With transition-state theory on rev-vdW-DF2//r2SCAN+rVV10, we obtain for MoCl5 adsorbed on a full inhibitor layer of acetylacetone (enol) (bound by Hacac + OH* → C5H7O2* + H2O; 3.6 per nm²) on non-crystalline Al$_2$O$_3$ with 7.2 surface OH groups per square nanometer (1.11 nm² cell) (remark: not checked against measurements; one patch of a glass that a learned potential made; the adsorbed precursor is ionized, so this holds only at about one per cell; the slab has a lower form; with estimated vibrations) an E$_a$(molecular desorption, 400 °C) in the Arrhenius rate law of 0.66 eV, a 250 °C rate constant for desorption as the intact molecule, as log10(k/s⁻¹) of 10.1, a 400 °C rate constant for desorption as the intact molecule, as log10(k/s⁻¹) of 11.6 and a 550 °C rate constant for desorption as the intact molecule, as log10(k/s⁻¹) of 12.5.

With transition-state theory on rev-vdW-DF2//r2SCAN+rVV10, we obtain for the reaction MoOCl4 → MoOCl3* + Cl* at a full inhibitor layer of (dimethylamino)trimethylsilane (bound by SiMe3(NMe2) → SiC5H14N* + ½ H2; 2.0 per nm²), less one molecule per cell, on bare Mo(110) surface (1.54 nm² cell, gas at 10 Pa) (remark: not checked against measurements; an upper limit; with estimated vibrations) a log10 of the net rate per site in s⁻¹ at 250 °C, ignoring competing reactions of 4.2, a log10 of the net rate per site in s⁻¹ at 400 °C, ignoring competing reactions of 4.1 and a log10 of the net rate per site in s⁻¹ at 550 °C, ignoring competing reactions of 4.1.

With scalar-relativistic Hartree-Fock, we obtain for a pair of neutral Mg and Ga atoms in vacuum (lowest electronic state found, classical scattering by the repulsive part of the potential, by centre-of-mass energy) (remark: not checked against measurements) a cross section for momentum transfer at an energy of 100 eV of 2.95 Å², a cross section for momentum transfer at an energy of 300 eV of 1.75 Å², a cross section for momentum transfer at an energy of 1000 eV of 0.844 Å² and a cross section for momentum transfer at an energy of 3000 eV of 0.386 Å².

Calculations on a boron-on-tantalum substitution in LiNbO3-type lithium metatantalate (with the pure elements as reservoirs) with rev-vdW-DF2 with HSE06 band edges (remark: not checked against measurements) yield a defect formation energy with E$_F$ halfway between the VBM and CBM of 5.31 eV and a thermodynamically stable charge state at E$_F$ = E$_{VBM}$ + E$_g$/2 of -2 e.